Task: estimate the r2SCAN+rVV10 with HSE06 band edges result for a monoclinic La₂Si₂O₇ (011)/cubic LiBr (100) stack.
Answer: ΔEv (film relative to the substrate) -1.23 eV and ΔEc (film relative to the substrate) -0.418 eV

Q: What does r2SCAN+rVV10 with HSE06 band edges give for a tetragonal CuAlS₂ (103)/cubic CaO (100) stack?
A: The ΔEv (film relative to the substrate) is 0.0968 eV and the ΔEc (film relative to the substrate) is -2.08 eV.

Task: estimate the r2SCAN+rVV10 with HSE06 band edges result for a rhombohedral MgPSe₃ (0001)/rhombohedral MoS₂ (0001) stack.
Answer: ΔEv (film relative to the substrate) -0.912 eV and ΔEc (film relative to the substrate) 0.680 eV

Task: estimate the r2SCAN+rVV10 with HSE06 band edges result for a rhombohedral LaAlO₃ (101̄4)/tetragonal CuInS₂ (110) stack.
Answer: ΔEv (film relative to the substrate) -2.51 eV and ΔEc (film relative to the substrate) 1.54 eV

Task: estimate the r2SCAN+rVV10 with HSE06 band edges result for F-43m ZrCoBi(110) on I-42d AgInS2(101).
Answer: ΔEv (film relative to the substrate) 0.451 eV and ΔEc (film relative to the substrate) 0.292 eV

Q: What does r2SCAN+rVV10 with HSE06 band edges give for a monoclinic As₂Te₃ (100)/tetragonal PbTiO₃ (100) stack?
A: The ΔEv (film relative to the substrate) is 0.857 eV and the ΔEc (film relative to the substrate) is -1.34 eV.

Task: estimate the r2SCAN+rVV10 with HSE06 band edges result for R-3m RbLaS2(0001) on P-3m1 HfS2(0001).
Answer: ΔEv (film relative to the substrate) 1.26 eV and ΔEc (film relative to the substrate) 2.84 eV

Q: What does r2SCAN+rVV10 with HSE06 band edges give for F-43m ZnS(110) on R-3 TiNb3O6(10-11)?
A: The ΔEv (film relative to the substrate) is -0.666 eV and the ΔEc (film relative to the substrate) is 1.39 eV.